DFT results

crystal & symmetry & system & method & remark & substitutional energy [eV] \\
\hline
pyrite iridium(IV) sulfide & - & Ru-on-Ir substitution, 1 in 8 & MACE-MPA-0 (machine-learned potential) & - & -0.7 \\
ordered Cs0.25Rb0.75 & Fm-3m, No. 225 & Ba-on-Cs substitution, 1 in 8 & DFT (PBEsol) & - & 0.6 \\
CNTi4 & Cmmm, No. 65 & Sn-on-Ti substitution (next to 2 C and 1 N), 1 in 16 & DFT (PBEsol) & - & 3.2 \\
Na4AgCl5 & Immm & S substituting for Cl (site 2 of 3), 1 in 15 & DFT (PBE) & - & 2.3 \\
BeCo & Pm-3m, No. 221 & Al-on-Be substitution, 1 in 16 & DFT (r2SCAN) & - & -0.5 \\
ordered Ga0.2Al0.8P & Cm, No. 8 & In-on-Al substitution (site 1 of 4), 1 in 12 & vdW-DF-cx & doubtful: it includes the strain energy of another functional's geometry & 0.9 \\
magnesium scandium sulfide & I41/amd, No. 141 & Y-on-Sc substitution, 1 in 8 & DFT (PBEsol) & - & -0.3 \\
ordered In0.75Ga0.25N & P-43m, No. 215 & Pb-on-In substitution, 1 in 12 & DFT (PBEsol) & doubtful & 1.8 \\